{"compound": "ordered SbTe0.5S2.5(001) slab", "space_group": "Pmmn, #59", "method": "r²SCAN+rVV10", "remark": "perhaps lowered by a distortion", "surface energy [J/m2]": 0.23}
{"compound": "WGa15Ge4Sb8Te4(310) slab", "space_group": "Cm, #8", "method": "r²SCAN+rVV10", "surface energy [J/m2]": 0.71}
{"compound": "Cu2GaTe3(13-3) slab", "space_group": "Cc, #9", "method": "r²SCAN+rVV10", "surface energy [J/m2]": 0.56}
{"compound": "Sc2O2S(0001) slab", "space_group": "P63/mmc, #194", "method": "r²SCAN+rVV10", "surface energy [J/m2]": 1.16}
{"compound": "Mo11NiSi24(101) slab", "space_group": "P1, #1", "system": "spin polarisation off", "method": "DFT (r2SCAN)", "surface energy [J/m2]": 1.83}
{"compound": "defect chalcopyrite ZnGa2Se4(103) slab", "method": "r²SCAN+rVV10", "surface energy [J/m2]": 0.68}
{"compound": "Cr5Si(01-11) slab", "space_group": "P-3m1, #164", "method": "DFT (r2SCAN)", "surface energy [J/m2]": 2.51}
{"compound": "Co21Ga2B6(111) slab", "space_group": "Fm-3m, #225", "method": "DFT (r2SCAN)", "surface energy [J/m2]": 2.21}
{"compound": "CaRh3Si2(001) slab", "space_group": "Imma, #74", "method": "DFT (r2SCAN)", "surface energy [J/m2]": 1.92}
{"compound": "Sc5Sn3", "space_group": "P63/mcm", "system": "(11-22) surface", "method": "DFT (r2SCAN)", "surface energy [J/m2]": 1.25}
{"compound": "α-Zr5Si4(302) slab", "method": "DFT (r2SCAN)", "surface energy [J/m2]": 2.03}
{"compound": "B2AsP(211) slab", "space_group": "I-42d, #122", "method": "DFT (r2SCAN)", "remark": "may be polar", "surface energy [J/m2]": 1.86}
{"compound": "TbNi2Si2(112) slab", "space_group": "I4/mmm, #139", "system": "spin polarisation off", "method": "DFT (r2SCAN)", "surface energy [J/m2]": 1.82}
{"compound": "CaBi4O8(10-1) slab", "space_group": "P-1, #2", "method": "DFT (r2SCAN)", "surface energy [J/m2]": 0.09}
{"compound": "NiRhAs6", "space_group": "C2/m", "system": "(010) surface, no spin", "method": "r²SCAN+rVV10", "surface energy [J/m2]": 0.99}
{"compound": "MgAg3Au2(11-23) slab", "space_group": "R32, #155", "method": "DFT (r2SCAN)", "surface energy [J/m2]": 1.01}